{"formula": "deprotonation of [MoO2(C6H5O2)(OH)(H2O)] to [MoO2(C6H4O2)(OH)(H2O)]⁻ and H⁺ in aqueous solution", "case": "ligand, in any protonation state: catecholate", "xc": "PBE0-D3(BJ)/SMD//B3LYP-D4 with no outer waters and a literature proton hydration energy", "remark": "the same calculation in ωB97M-V/SMD missed its lab check; the method's mean absolute error on like measurements is 4.1 log units", "−log₁₀ Ka (T = 25 °C)": 0.2}
{"formula": "aqueous-phase deprotonation reaction [Ir(OH)2(H2O)4]²⁺ → [Ir(OH)3(H2O)3]⁺ + H⁺", "xc": "ωB97M-V/C-PCM//B3LYP-D4 with no outer waters and a literature proton hydration energy", "remark": "the same calculation in ωB97M-V/SMD missed its lab check", "−log₁₀ Ka (T = 25 °C)": -9.1}
{"formula": "aqueous-phase conversion of [Fe(C3H2O4)(H2O)4]⁺ to [Fe(C3H2O4)(OH)(H2O)3] with release of H⁺", "case": "ligand, in any protonation state: malonate", "xc": "PBE0-D3(BJ)/SMD//B3LYP-D4 with no outer waters and a literature proton hydration energy", "remark": "the same calculation in ωB97M-V/SMD missed its lab check; the method's mean absolute error on like measurements is 4.1 log units", "−log₁₀ Ka (T = 25 °C)": 2.5}
{"formula": "aqueous-phase conversion of [Co(C2H5O7P2)(H2O)4]⁻ to [Co(C2H4O7P2)(H2O)4]²⁻ with release of H⁺", "case": "ligand, in any protonation state: 1-hydroxyethane-1,1-diphosphonate", "xc": "ωB97M-V/C-PCM//B3LYP-D4 with no outer waters and a literature proton hydration energy", "remark": "the same calculation in ωB97M-V/SMD missed its lab check", "−log₁₀ Ka (T = 25 °C)": 14.0}